Calculated properties

Task: estimate the r2SCAN meta-GGA result for ScLuS3 (Pnma).
Answer: calculated density 4.902 g cm⁻³, average nearest-neighbor distance 2.588 Å, cell length a 6.835 Å, b 9.924 Å, c 6.314 Å and average nearest-neighbor distance around Sc (CN = 6) 2.685 Å

Q: What does r2SCAN+D3(BJ) give for ordered Hf0.2Zr0.8S0.2Se1.8 (Cm, No. 8)?
A: The calculated density is 5.655 g cm⁻³, the average nearest-neighbor distance is 2.653 Å, the cell length a is 32.59 Å, the b is 3.766 Å, the c is 6.153 Å and the interaxial angle β in the conventional cell is 90.03 deg.

Task: estimate the r2SCAN meta-GGA result for Ag2 Au4 Cd2 Sn1 (C2/m, No. 12).
Answer: calculated density 12.90 g cm⁻³, average nearest-neighbor distance 2.827 Å, cell length a 9.401 Å, b 3.173 Å, c 11.86 Å and interaxial angle β in the conventional cell 101.5 deg

Q: What does HSE06 hybrid DFT give for ordered Cs0.25Rb0.75PbBr3 (Im-3m, No. 229)?
A: The calculated density is 4.299 g cm⁻³, the average nearest-neighbor distance is 3.218 Å, the cell length a is 11.89 Å, the average nearest-neighbor distance around Cs (CN = 12) is 4.221 Å and the average nearest-neighbor distance around Rb (CN = 12) is 4.199 Å.

Task: estimate the HSE06 hybrid DFT result for Al2 Ca1 Se2 Te2 (Cccm, No. 66).
Answer: calculated density 4.158 g cm⁻³, average nearest-neighbor distance 2.581 Å, cell length a 6.506 Å, b 11.36 Å, c 10.96 Å and average nearest-neighbor distance around Ca (CN = 8) 3.330 Å

Q: What does r2SCAN meta-GGA give for As1 In8 N4 P2 Sb1 (P1, No. 1)?
A: The calculated density is 5.922 g cm⁻³, the average nearest-neighbor distance is 2.297 Å, the cell length a is 6.950 Å, the b is 7.736 Å, the c is 7.806 Å and the average nearest-neighbor distance around As (CN = 4) is 2.591 Å.

Q: What does DFT (PBEsol) give for Nb6RuPd (Pm-3)?
A: The calculated density is 9.505 g cm⁻³, the average nearest-neighbor distance is 2.608 Å, the cell length a is 5.113 Å and the average nearest-neighbor distance around Nb (CN = 14) is 2.971 Å.

Q: What does HSE06 hybrid DFT give for Ag1 Cl6 Fr1 K1 Sc1 (F-43m, No. 216)?
A: The calculated density is 3.600 g cm⁻³, the average nearest-neighbor distance is 2.764 Å, the cell length a is 10.50 Å, the average nearest-neighbor distance around Fr (CN = 12) is 3.715 Å and the average nearest-neighbor distance around K (CN = 12) is 3.715 Å.

Q: What does r2SCAN meta-GGA give for Ba4PdRh7Cd4 (Cm)?
A: The calculated density is 7.394 g cm⁻³, the average nearest-neighbor distance is 2.734 Å, the cell length a is 11.74 Å, the b is 9.265 Å, the c is 9.552 Å and the interaxial angle β in the conventional cell is 127.9 deg.

Task: estimate the r2SCAN meta-GGA result for ordered Mg0.5Cd0.5S0.5Te0.375Se0.125 (I4/mmm, No. 139).
Answer: calculated density 5.170 g cm⁻³, average nearest-neighbor distance 2.812 Å, cell length a 8.020 Å, c 11.36 Å, average nearest-neighbor distance around Se (CN = 6) 2.776 Å and average nearest-neighbor distance around Te (CN = 6) 2.857 Å

Task: estimate the HSE06 hybrid DFT result for As3 B4 P1 (P6_3mc, No. 186).
Answer: calculated density 4.767 g cm⁻³, average nearest-neighbor distance 1.997 Å, cell length a 6.623 Å, c 5.484 Å, average nearest-neighbor distance around P (CN = 4) 1.970 Å and average nearest-neighbor distance around As (CN = 4) 2.061 Å

Q: What does r2SCAN meta-GGA give for Au3 Ca8 Pd3 Zn2 (Fmm2, No. 42)?
A: The calculated density is 5.698 g cm⁻³, the average nearest-neighbor distance is 2.868 Å, the cell length a is 8.197 Å, the b is 8.822 Å, the c is 21.95 Å and the average nearest-neighbor distance around Au (CN = 2) is 2.746 Å.

Q: What does DFT (PBEsol) give for CoPt2Cu4 (P1)?
A: The calculated density is 13.41 g cm⁻³, the average nearest-neighbor distance is 2.527 Å, the cell length a is 4.476 Å, the b is 4.503 Å, the c is 4.537 Å and the average nearest-neighbor distance around Pt (CN = 12) is 2.613 Å.

Q: What does DFT (PBEsol) give for Al1 Ge1 La1 Pb1 (P3m1, No. 156)?
A: The calculated density is 7.120 g cm⁻³, the average nearest-neighbor distance is 2.789 Å, the cell length a is 4.586 Å, the c is 11.41 Å, the average nearest-neighbor distance around Ge (CN = 3) is 2.707 Å and the average nearest-neighbor distance around Pb (CN = 3) is 2.775 Å.

Task: estimate the DFT (PBEsol) result for Ge5As (C2/m).
Answer: calculated density 6.337 g cm⁻³, average nearest-neighbor distance 2.647 Å, cell length a 11.38 Å, b 3.773 Å, c 6.522 Å and interaxial angle β in the conventional cell 124.9 deg

Q: What does r2SCAN meta-GGA give for Cu10 In1 Rh1 (Cm, No. 8)?
A: The calculated density is 9.418 g cm⁻³, the average nearest-neighbor distance is 2.525 Å, the cell length a is 5.248 Å, the b is 8.522 Å, the c is 6.846 Å and the interaxial angle β in the conventional cell is 100.7 deg.